When the reaction Al-O + H2S → Al-SH + H-O of one molecule with one Al-O bond in a-Al2O3 (a single typical 1.75 Å bond between the attacked Al (bound to 4 O) and the leaving O (bound to 3 Al, angles to the bond 123° and 132°)) is calculated with PBE0-D3(BJ) on r²SCAN+rVV10 geometries (remark: the same calculation in r2SCAN+rVV10 missed its lab check on reaction energies; a learned potential made the glass; other bonds change too; the search is unsure in glasses with a metal; the attacked bond doesn't fully break), the energy of the product minus that of the free molecule plus the empty glass is 2.76 eV.
When the decomposition of surface-bound BHCl to surface-bound BH and chlorine adatom on Rh(111) is calculated with optB88-vdW//rev-vdW-DF2 (remark: not checked against measurements), the energy of reaction with all species adsorbed separately is -0.77 eV.
We ran optB88-vdW//rev-vdW-DF2 on the surface reaction Ru(C2H5)* + H* = Ru* + C2H6* on the (10-11) facet of Ru (remark: this method puts whole depositions too far uphill) and found that its energy of reaction with all species adsorbed separately is 0.48 eV.
When the reaction NH2* → NH* + H* (decomposition of an adsorbed fragment; the group's H moves to a surface Si atom that is two bonds from its site) at two neighbouring top atoms (Si-NH2 and bare Si) on otherwise H-covered 4H-SiC(0001) (0.98 nm² cell) is calculated with rev-vdW-DF2//r²SCAN+rVV10 (remark: not checked against measurements), the energy of reaction is 1.10 eV.
We ran RPBE//rev-vdW-DF2 on splitting of chemisorbed WI3 into adsorbed WI2 and an iodine adatom on Si-terminated WSi2(112) with the tetragonal structure (remark: this method puts whole depositions too far uphill) and found that its energy of reaction with all species adsorbed separately is -0.36 eV.
We ran RPBE//rev-vdW-DF2 on the reaction Mo(CH3)Cp2Cl* + H* → MoCp2Cl* + CH4* on Mo(110) (remark: this method puts whole depositions too far uphill) and found that its energy of reaction with all species adsorbed separately is -0.11 eV.
When the reaction Ru(dmbd)(CO)3 → Ru(CO)3* + dmbd* (Ru(dmbd)(CO)3 = tricarbonyl(2,3-dimethylbutadiene)ruthenium) on TiN(100) (clean surface) (supercell area of 1.16 nm²) is calculated with RPBE//r²SCAN+rVV10 (remark: not checked against measurements), the reaction energy before product desorption, relative to the separated reactants is 0.15 eV.
When the reaction PH3(g) → PH2* + H* (dissociative adsorption; PH2 goes to the Si atom and H to the Ga atom) at the two atoms of one dimer (bare Si and bare Ga) on clean Si(001)-2×1 (2.36 nm² cell) is calculated with r²SCAN+rVV10 (remark: not checked against measurements), the energy change on going from the separated reactants to the product is -1.43 eV.
When the reaction [CHO2]* + Hf(NMe2)4 → NMe2* + [CHO2]Hf(NMe2)3* (Hf(NMe2)4 = tetrakis(dimethylamido)hafnium) at a full inhibitor layer of HCOOH (bound by HCOOH → CHO2* + ½ H2; 7.4 per nm²), less one molecule per cell, on bare W(110) slab (supercell area of 1.48 nm²) is calculated with rev-vdW-DF2//r²SCAN+rVV10 (remark: not checked against measurements), the reaction energy before product desorption, relative to the separated reactants is -0.17 eV.
We ran optB88-vdW//rev-vdW-DF2 on the reaction Cu(Me-amd)* + O* → Cu* + CH3NC(CH3)(O)NCH3* on Cu(111) (Me-amd: N,N'-dimethylacetamidinate) (remark: this method puts whole depositions too far uphill) and found that its energy of reaction with all species adsorbed separately is 1.29 eV.
We ran optB88-vdW//rev-vdW-DF2 on the reaction Ru(Me-amd)* → Ru* + Me-amd* on Ru/Si-terminated CsCl-type RuSi(110) (Me-amd: N,N'-dimethylacetamidinate) (remark: this method puts whole depositions too far uphill) and found that its energy of reaction with all species adsorbed separately is 0.28 eV.
When the reaction Si-C + HBr → Si-Br + H-C of one molecule with one Si-C bond in amorphous SiCN:H with a hydrogen content of 39 at.% (simulation cell Si36N22C28H54) (average of 3 typical bonds) is calculated with PBE0-D3(BJ) on r²SCAN+rVV10 geometries (remark: the same calculation in r2SCAN+rVV10 missed its lab check on reaction energies; the glass is a bond-switching model; many such bonds gave no path), the energy of the product minus that of the free molecule plus the empty glass is 0.33 eV.
When the step in which adsorbed BH3 and adsorbed Cl react to give adsorbed BH2 and adsorbed HCl on Ir(111) is calculated with rev-vdW-DF2 (remark: not checked against measurements), the energy of reaction with all species adsorbed separately is 1.18 eV.
We ran r²SCAN+rVV10 on the reaction Mg (adatom) + Ga (top layer) → Mg (top layer) + Ga (adatom) (an adatom's exchange into the top layer) on unpassivated clean GaP(110) surface (surface supercell of 1.25 nm²) (remark: not checked against measurements) and found that its energy of reaction is 0.35 eV and its ΔE_r (product at best site found) is -0.37 eV.
When AlH2(CH3O)(a) → AlH(CH3O)(a) + H(a) on the Al-terminated (110) face of Al3Ta is calculated with rev-vdW-DF2 (remark: this method puts whole depositions too far uphill), the energy of reaction with all species adsorbed separately is 0.66 eV.
When the reaction Co(tmeda)Cl2* → CoCl2* + tmeda* on Si-terminated CoSi2(111) (tmeda: tetramethylethylenediamine) is calculated with r²SCAN+rVV10//rev-vdW-DF2 (remark: this method puts whole depositions too far uphill), the energy of reaction with all species adsorbed separately is -0.60 eV.